{"formula": "Co(111) (Fm-3m) deposited on MnTe(10-12) (P6_3/mmc)", "xc": "r2SCAN+rVV10", "minimum distance across the interface d_min [Å]": 2.56, "dipole potential step across the interface [eV]": 1.31}